Simulation summary

crystal; system; theory; remark; result
formation of neutral [Zn(HO2)(OH)(H2O)3] plus H2O and H⁺ from the [Zn(HO2)(H2O)5]⁺ cation in water; ligand, in any protonation state: peroxide; r2SCAN-D4/SMD//B3LYP-D4 with 12 explicit outer waters; "the same calculation in ωB97M-V/SMD missed its lab check; the method's mean absolute error on like measurements is 2.6 log units"; pKa (25 °C) 7.1
acid dissociation [SnF2(H2O)] ⇌ [SnF2(OH)]⁻ + H⁺ in water; -; LC-ωPBE-D3(BJ)/SMD//B3LYP-D4 with no outer waters and a literature proton hydration energy; "the same calculation in ωB97M-V/SMD missed its lab check; the method's mean absolute error on like measurements is 4.1 log units"; pKa (25 °C) 6.3
the aqueous equilibrium [MoO(OH)3(H2O)] ⇌ [MoO(OH)4]⁻ + H⁺; -; PBE0-D3(BJ)/SMD//B3LYP-D4 with no outer waters and a literature proton hydration energy; "the same calculation in ωB97M-V/SMD missed its lab check; the method's mean absolute error on like measurements is 4.1 log units"; pKa (25 °C) 4.1
formation of [VO3(OH)]²⁻(aq) and H⁺(aq) from [VO2(OH)2]⁻(aq); -; LC-ωPBE-D3(BJ)/SMD//B3LYP-D4 with no outer waters and a literature proton hydration energy; "the same calculation in ωB97M-V/SMD missed its lab check; the method's mean absolute error on like measurements is 4.1 log units"; pKa (25 °C) 17.2
the aqueous equilibrium [Ga(C2H3N3)(H2O)5]³⁺ ⇌ [Ga(C2H3N3)(OH)(H2O)4]²⁺ + H⁺; ligand, in any protonation state: 1,2,4-triazole; ωB97M-V/SMD//B3LYP-D4 with no outer waters and a literature proton hydration energy; "this method missed its lab check; the method's mean absolute error on like measurements is 4.1 log units"; "pKa (25 °C) -4.1; ΔG°_rxn(25 °C) -23.5 kJ/mol"
aqueous equilibrium HCl ⇌ Cl⁻ + H⁺; -; ωB97M-V/C-PCM//B3LYP-D4 with no outer waters and a literature proton hydration energy; the same calculation in ωB97M-V/SMD missed its lab check; pKa (25 °C) -5.3
loss of H⁺ and H2O from [Mn(NH3)3(H2O)3]²⁺ to give [Mn(NH3)3(OH)(H2O)]⁺ in aqueous solution; -; r2SCAN-D4/SMD//B3LYP-D4 with 12 explicit outer waters; "the same calculation in ωB97M-V/SMD missed its lab check; the method's mean absolute error on like measurements is 2.6 log units"; pKa (25 °C) 7.3
acid dissociation [NbO(O2)(OH)(H2O)3] ⇌ [NbO(O2)(OH)2(H2O)2]⁻ + H⁺ in water; ligand, in any protonation state: peroxide; DLPNO-CCSD(T)/CBS//B3LYP-D4 plus ωB97M-V/SMD solvation with no outer waters and a literature proton hydration energy; "the same calculation in ωB97M-V/SMD missed its lab check; the method's mean absolute error on like measurements is 4.4 log units"; pKa (25 °C) 6.0
aqueous-phase deprotonation reaction [Ga(CH3N5)(OH)(H2O)4]²⁺ → [Ga(CH3N5)(OH)2(H2O)3]⁺ + H⁺; ligand, in any protonation state: 5-aminotetrazolate; DLPNO-CCSD(T)/CBS//B3LYP-D4 plus ωB97M-V/SMD solvation with no outer waters and a literature proton hydration energy; "the same calculation in ωB97M-V/SMD missed its lab check; the method's mean absolute error on like measurements is 4.4 log units"; pKa (25 °C) 2.2
the aqueous equilibrium [CoCl3(H2O)3] ⇌ [CoCl3(OH)(H2O)2]⁻ + H⁺; -; r2SCAN-D4/SMD//B3LYP-D4 with no outer waters and a literature proton hydration energy; "the same calculation in ωB97M-V/SMD missed its lab check; the method's mean absolute error on like measurements is 4.0 log units; a closed shell was kept, though an open one is lower"; pKa (25 °C) 6.7
acid dissociation [Ni(OH)2(H2O)4] ⇌ [Ni(OH)3(H2O)3]⁻ + H⁺ in water; -; LC-ωPBE-D3(BJ)/SMD//B3LYP-D4 with no outer waters and a literature proton hydration energy; "the same calculation in ωB97M-V/SMD missed its lab check; the method's mean absolute error on like measurements is 4.1 log units"; pKa (25 °C) 17.7
dissociation of [Ni(H2PO4)(H2O)5]⁺ into [Ni(HPO4)(H2O)5] and H⁺ in aqueous solution; ligand, in any protonation state: phosphate; r2SCAN-D4/SMD//B3LYP-D4 with no outer waters and a literature proton hydration energy; "the same calculation in ωB97M-V/SMD missed its lab check; the method's mean absolute error on like measurements is 4.0 log units"; pKa (25 °C) 3.9
dissociation of [Zn(HSO4)(H2O)5]⁺ into [Zn(SO4)(H2O)5] and H⁺ in aqueous solution; ligand, in any protonation state: sulfate; DLPNO-CCSD(T)/CBS//B3LYP-D4 plus ωB97M-V/SMD solvation with no outer waters and a literature proton hydration energy; "the same calculation in ωB97M-V/SMD missed its lab check; the method's mean absolute error on like measurements is 4.4 log units"; pKa (25 °C) -1.4
aqueous-phase deprotonation reaction [VO(H2O)5]²⁺ → [VO(OH)(H2O)4]⁺ + H⁺; -; r2SCAN-D4/SMD//B3LYP-D4 with no outer waters and a literature proton hydration energy; "the same calculation in ωB97M-V/SMD missed its lab check; the method's mean absolute error on like measurements is 4.0 log units"; pKa (25 °C) -1.1
formation of [SiO(H2SiO4)(OH)2]²⁻(aq) and H⁺(aq) from [Si(H2SiO4)(OH)3]⁻(aq); ligand, in any protonation state: silicate; DLPNO-CCSD(T)/CBS//B3LYP-D4 plus ωB97M-V/SMD solvation with no outer waters and a literature proton hydration energy; "the same calculation in ωB97M-V/SMD missed its lab check; the method's mean absolute error on like measurements is 4.4 log units"; pKa (25 °C) 17.3
dissociation of [Zr(OH)3(H2O)3]⁺ into [Zr(OH)4(H2O)2] and H⁺ in aqueous solution; -; r2SCAN-D4/SMD//B3LYP-D4 with 12 explicit outer waters; "the same calculation in ωB97M-V/SMD missed its lab check; the method's mean absolute error on like measurements is 2.6 log units"; pKa (25 °C) 4.2